Crystal	Symmetry	Case	Method	Remark	⁴⁷Ti isotropic hyperfine coupling constant [MHz]	⁴⁷Ti anisotropic hyperfine coupling b (A∥ = a + 2b) [MHz]
rutile TiO2	P42/mnm	Ag on Ti's site, charge 0, spin 1/2, about D2h symmetry, nucleus: Ti with 6 O at 1.90 to 2.01 Å, 3.6 Å from the atom with the most spin, mean of 4 alike	DD-PBE0 on HSE06 geometries	hardly checked against measurements for such a metal; this charge is never the stable one	-0.07	-0.67